Task: estimate the HSE06 result for intermetallic Zr2Ti2Ag in Cmmm.
Answer: formation energy 0.05 eV/atom

Task: estimate the PET-MAD-S 1.6 (machine-learned potential) result for Ag2LiPCl6 in R3 (remark: without LO-TO splitting).
Answer: highest zone-center phonon 480 cm-1

Q: What does r²SCAN+D3(BJ) give for InSeBr in P6_3mc?
A: The lattice constant a is 3.948 Å, the lattice constant c is 12.61 Å, the density is 5.343 g/cm³, the mean distance to the nearest neighbour is 2.727 Å and the shortest distance from In to another atom is 2.634 Å.
Measurements on InSeBr (CdCl2 type, R-3m) find a density of 5.11 g/cm³ (experimental density, not X-ray).

Q: What does PBEsol+DMFT give for intermetallic NiAg2Cu4 in R3m (pressure: 15 GPa)?
A: The largest lasting moment of a d shell in the paramagnet is 0.219 μB, the largest instantaneous moment of a d shell is 0.998 μB and the mass enhancement of the quasiparticles is 1.512.

Q: What does MACE-MPA-0 (machine-learned potential) give for Cu2STe in I-42d?
A: The shear modulus (Hill average) is 10.09 GPa, the Young's modulus (Hill average) is 28.65 GPa, the elastic constant C11 is 64.13 GPa, the elastic constant C12 is 56.22 GPa, the elastic constant C13 is 56.52 GPa and the elastic constant C33 is 68.32 GPa.

Task: estimate the r2SCAN result for intermetallic Ti5Ta in Amm2.
Answer: volume 17.5 Å³/atom

Q: What does PBEsol give for WTeO6 in Cmmm ((100)-plane biaxial strain: +1.6%, cell clamped out of plane) (remark: doubtful)?
A: The hole mass (harmonic mean over directions) is 1.697 m_e.

Task: estimate the HSE06 result for Li3SbO4 in I4/mmm.
Answer: electron effective mass 0.60 m_e

Task: estimate the HSE06 result for intermetallic Ti2NbCu6Al3 in P4/mmm (-1% equibiaxial strain in (001)).
Answer: theoretical band gap 0.00 eV

Q: What does r²SCAN+D3(BJ)-ATM give for Cu3ScAl2Se6 in C2?
A: The formation energy is -0.82 eV/atom.

Q: What does rev-vdW-DF2 give for Ba2CN2H2 in P-3m1?
A: The electron effective mass is 0.96 m_e.

Task: estimate the vdW-DF3-opt2 result for AlMo4GeC2 in P-6m2.
Answer: volume 13.2 Å³/atom

Q: What does WC give for intermetallic URhAl in P-62m?
A: The density of states within about 0.2 eV of the Fermi level is 1.643 states/eV per atom, the spin polarisation near the Fermi level is 49.06 % and the largest spin moment on one atom is 1.609 μB.
Experiment gives it an ordered moment of 0.94 μB (ZrNiAl type, for U, polarized neutron diffraction).

Q: What does LDA give for the cesium rubidium copper antimonide Cs4RbCuSb2 in R-3m (uniaxially strained by +1% along [1-100]) (remark: doubtful: the gap is so narrow that the bands may be inverted)?
A: The hole mass (harmonic mean over directions) is 0.844 m_e.

Task: estimate the HSE06 result for NiB2O4 in C2/c (↑↑↓↓).
Answer: theoretical band gap 5.22 eV

Task: estimate the r2SCAN result for Al3InAs2P2 in Pm (with the lattice vectors of GaAl3As2P2).
Answer: mean distance to the nearest neighbour 2.365 Å and mean distance from the In site to its 4 nearest neighbours 2.514 Å

Task: estimate the PBEsol result for NaNCO in R3m.
Answer: lattice constant a 3.608 Å, lattice constant c 15.10 Å, density 1.902 g/cm³, mean distance to the nearest neighbour 1.511 Å, shortest distance from Na to its first shell of neighbours 2.433 Å and longest distance from Na to its first shell of neighbours 2.486 Å
In the lab, NaNCO (R3m) shows a = 3.576, c = 15.1 Å and a density of 1.937 g/cm³ (F5_1 type).

Task: estimate the PBEsol result for Ge7Si2C in R3m.
Answer: formation energy 0.28 eV/atom

Q: What does PBEsol give for the strontium silver gold oxide Sr4AgAuO6 in Cmcm (pressure: 20 GPa)?
A: The volume is 13.2 Å³/atom.

Q: What does HSE06 give for the magnesium iron oxide Mg2FeO4 in Cmmm (ferromagnetic alignment)?
A: The largest spin moment on one atom is 2.046 μB.

Task: estimate the PBE0 result for Sb2S7 in P-1 ((001)-plane biaxial strain: -3%, cell clamped out of plane).
Answer: theoretical band gap 2.63 eV

Task: estimate the SevenNet-0 (machine-learned potential) result for the titanium platinum oxide Ti3PtO in Pm-3m.
Answer: shear modulus (Hill average) 29.33 GPa, Young's modulus (Hill average) 83.30 GPa, elastic constant C11 191.7 GPa, elastic constant C12 164.9 GPa, elastic constant C44 49.19 GPa and Poisson's ratio (Hill average) 0.420

Task: estimate the PBEsol result for the magnesium beryllium nickel selenide Mg5BeNiSe8 in Immm.
Answer: volume 20.0 Å³/atom

Task: estimate the LDA result for CdFeGe2As4 in I-4.
Answer: density of states within about 0.2 eV of the Fermi level 0.582 states/eV per atom, spin polarisation near the Fermi level -45.43 % and largest spin moment on one atom 2.791 μB